Computed values

Crystal; Space group; System; Theory; Remark; Result
Hf2Ni2Ga; #127; (100) surface plane, 10.3 Å thin film; r2SCAN-L; -; density of electronic states g(E) within roughly 0.2 eV on either side of the Fermi level 0.822 states/eV per atom
Sc3GeN; P4/mbm; (100) surface, 12.2 Å film; optB88-vdW; doubtful: it includes the strain energy of another functional's geometry; surface energy γ 1.54 J m⁻²
ZnBF5; C2/c; Ga substituting for Zn, 1 in 4; r2SCAN+D4; -; "net spin magnetic moment per cell 1 Bohr magnetons; largest on-site spin moment 0.290 Bohr magnetons"
Sr2Ir2Sn; #15; (100) surface plane, 9.9 Å thin film; PBEsol; -; E_vac − EF 3.09 eV
D03 Fe3Al; -; Ni-for-Al substitution, 1 of 8 replaced; LDA; doubtful: it includes the strain energy of another functional's geometry; energy of substitution 1.56 eV
Ca2NH; R-3m; neutral Ca vacancy, 28-atom cell; LDA; -; "net spin magnetic moment per cell 2 Bohr magnetons; largest on-site spin moment 0.338 Bohr magnetons"
Hf2PtS3Se3; -; neutral S vacancy (site 1 of 3) in a sheet, 27-atom cell, from the pure elements; TM; doubtful: it includes the strain energy of another functional's geometry; formation energy E_f 2.11 eV
CaSc2Zn9; #12; -; PBEsol; -; bulk modulus B 83 GPa
MgSc3Ni8; #8; Co-for-Ni substitution (site 1 of 4), 1 of 24 replaced; HSE06; doubtful: the cells may be in different spin or electronic states, so their differences needn't come from the stated change; density of electronic states g(E) within roughly 0.4 eV on either side of the Fermi level 0.436 states/eV per atom
CaCuO2; P4/mmm; Pd substituting for Cu, 1 in 8; r2SCAN; -; energy of substitution 0.79 eV
Y2IrAuC; #123; Ni-for-Au substitution, with 12.5% nickel; HSE06; -; density of electronic states g(E) within roughly 0.4 eV on either side of the Fermi level 0.283 states/eV per atom
BaCaLa; #129; neutral Ca on the La site, 24-atom supercell; r2SCAN; -; density of electronic states g(E) within roughly 0.4 eV on either side of the Fermi level 1.455 states/eV per atom